DFT results

C18H12N2Se2 (space group P-1), at 2 GPa by HSE06+D3(BJ) → calculated energy band gap 0.0 eV
copper(II) metaarsenite (CuAs2O4) (space group P42/mbc), +1.5% biaxial (110) strain at constant perpendicular cell length by rev-vdW-DF2 → calculated energy band gap 0.6 eV
Mg2Sn2SbPAs2 (space group P1) by r2SCANh → calculated energy band gap 1.3 eV
ScGaNb2O8 (space group P-1), (010) biaxial strain, ε = +4.5% by HSE06 → calculated energy band gap 4.3 eV
caesium lead iodide (CsPbI3) (space group Cmcm), (001) biaxial strain, ε = +0.8% by PBEsol → calculated energy band gap 2.2 eV
Rh3Cu7 (space group Cm) by PBEsol → calculated energy band gap 0.0 eV
Ti2VPtN (space group P4/mmm), (110) biaxial strain, ε = -1.5% by SCAN → calculated energy band gap 0.0 eV
Na5HF4 (space group C2/m), (010) biaxial strain, ε = +0.5% by rMS-RPBEl → calculated energy band gap 5.1 eV
C5H8N4O4 (space group Cc), at a pressure of 4 GPa by DSH → calculated energy band gap 6.8 eV
La2AgAs2O (space group C2/m), using the La2AgP2O cell parameters by HSE06 → calculated energy band gap 0.6 eV
Na2TlPO4 (space group I-42m) by DSH → calculated energy band gap 6.2 eV
Sn6H16O4P2 (space group P-1) by r2SCAN+D3(BJ) → calculated energy band gap 2.4 eV
Pb7S5Se2 (space group R-3m), at a pressure of 6 GPa by HSE06 → calculated energy band gap 0.4 eV
Hf2Pt6B (space group Fm-3m) by HSE06 → calculated energy band gap 0.0 eV
BaAg2MnTe4 (space group I222) by HSE06 → calculated energy band gap 0.0 eV
LaYSn2Sb2O12 (space group P31m), (0001) biaxial strain, ε = +0.75% by r2SCAN0 → calculated energy band gap 4.5 eV
HfZr2Ni4Ge2Si2 (space group Immm) by LDA → calculated energy band gap 0.0 eV
Gd2CN2O2 (space group P-3m1) by HSE06 → calculated energy band gap 5.0 eV
C10H10O4Se2 (space group P-1) by HSE06+D3 → calculated energy band gap 3.8 eV
C8H6N2O2S4 (space group P-1), at a pressure of 6 GPa by LDA → calculated energy band gap 0.6 eV
BeCd4S5 (space group I-4), +2.25% biaxial (001) strain at constant perpendicular cell length by HSE06 → calculated energy band gap 2.4 eV
Ag7Cd (space group Fm-3m), on the lattice of Ag7In by HSE06 → calculated energy band gap 0.0 eV
VRu8 (space group I4/mmm) by HSE06 → calculated energy band gap 0.0 eV
Sr2Ca2SiGe (space group Imma), -1.5% biaxial strain in the (001) plane by MVS → calculated energy band gap 0.8 eV